## Sc₅Cu₄Zn [P4/mmm]
r²SCAN results
mean Bader basin volume (Sc): 11.7 Å³
mean Bader basin volume (Cu): 22.5 Å³
mean Bader basin volume (Zn): 23.8 Å³

## RbGeBrF₂ [P2₁/m]
r2SCAN+rVV10 results
electron density of states mass: 3.8 m_e
effective density of conduction states at 300 K: 1.9e+20 per cm³
distance to the next conduction band: 0.00 eV
hole mass: 2.0 m_e
hole density of states mass: 7.2 m_e
effective density of valence states at 300 K: 4.8e+20 per cm³